First-principles data

According to r²SCAN+rVV10, P2/c ZnWO4(010) on P63mc CdBr2(0001) [4H polytype] has an interface separation energy of 0.27 J m⁻², a minimum interfacial distance of 3.16 Å and an interface dipole (ID) of 0.10 eV.

At the r²SCAN+rVV10 level, Ir(001) on an AlN(11−20) (wurtzite structure) substrate shows an interfacial spacing d of 2.08 Å.

According to r²SCAN with HSE06 band edges, a Ta2C/4H-SiC(0001) Schottky junction (remark: this method failed its lab check) has an E_c − E_F at the interface of 0.11 eV and an E_F − E_v at the interface of 3.02 eV.

At the r²SCAN+rVV10 level, R-3c InF3(01-12) on P-43m Cu3TaSe4(110) shows an interface separation energy of 0.47 J m⁻², a minimum interfacial distance of 1.89 Å and an interface dipole (ID) of 0.38 eV.

At the r²SCAN+rVV10 with HSE06 band edges level, I-42d MgSiAs2(001) on F-43m CuBr(100), fit 2 (remark: not checked against measurements) shows a VBM of the film relative to the substrate of -0.27 eV and a CBM of the film relative to the substrate of -0.70 eV.

According to r²SCAN+rVV10 with HSE06 band edges, a hexagonal BN(0001)/tetragonal HfO2(001) junction has a VBM of the film relative to the substrate of 2.50 eV and a CBM of the film relative to the substrate of 1.71 eV.

According to r²SCAN+rVV10, Pm-3m KZnF3(100) on I4/mmm Bi2O2Se(103) has an interface separation energy of 0.95 J m⁻², a minimum interfacial distance of 2.02 Å and an interface dipole (ID) of 1.03 eV.

According to r²SCAN, the amorphous Zr0.7P0.3O1.84N0.2/4H-SiC interface (remark: a learned potential made the glass) has a density of the dielectric of 3.954 g cm⁻³ and a high-frequency dielectric constant of the insulator of 3.561.

According to r²SCAN, a PtSn/AlN(000-1) Schottky junction has an interface energy E_int of 2.19 J m⁻².

According to r²SCAN+rVV10, Pb(111) on a HfGeO4(112) (scheelite structure) substrate has an interfacial spacing d of 2.17 Å.

According to r²SCAN with HSE06 band edges, the amorphous ZrO2–crystalline Mo interface, with 2 interfacial O atoms per nm² (remark: a learned potential made the glass; doubtful) has an E_F − E_v at the interface of 3.767 eV.

According to r²SCAN+rVV10 with HSE06 band edges, an AlAs(110)/cubic CdS(110) junction (remark: this method missed its lab check) has a CBM of the film relative to the substrate of 0.79 eV.

At the r²SCAN+rVV10 with HSE06 band edges level, P63/mcm Ti5Si3(0001) on Pmn21 Ag3PS4(010) (remark: this method failed a lab check: a barrier's change between two metals on one substrate) shows an E_c − E_F at the interface of 0.99 eV and an E_F − E_v at the interface of 1.30 eV.

According to r²SCAN+rVV10, BeS(110) on a tetragonal HfO2(001) substrate has an interface separation energy of 0.85 J m⁻², a minimum interfacial distance of 1.60 Å and an interface dipole (ID) of 0.40 eV.

According to r²SCAN+rVV10 with HSE06 band edges, a Td-MoTe2 contact to ML WS2 (remark: this method failed a lab check: a barrier's change between two contacts, against spectra) has an E_c − E_F at the interface of 0.961 eV and an E_F − E_v at the interface of 1.105 eV.

According to r²SCAN+rVV10, Fm-3m CeO2(110) on P31c Si3N4(10-10) has an interface separation energy of 2.47 J m⁻², a minimum interfacial distance of 1.61 Å and an interface dipole (ID) of -2.23 eV.